Crystal  Space group  Theory  Electrical resistivity of a square nanowire 8 nm wide at 300 K (r2SCAN) [uOhm cm]
MgAg3Sn  Cmcm, #63  r2SCAN  25.4
Y3Zr5O3N4  R3m, #160  r2SCAN  61.6
testibiopalladite (PdSbTe)  -  r2SCAN  62.3
Hf3GeN  Cmcm  r2SCAN  28.9
Al5Si  P4/mmm, #123  r2SCAN  10.5
Ho2Pt8B  Pm, #6  r2SCAN  55.6
Ni2PtB  Cmcm, #63  r2SCAN  21.8
CaLa3Ir8  R3m, #160  r2SCAN  153.0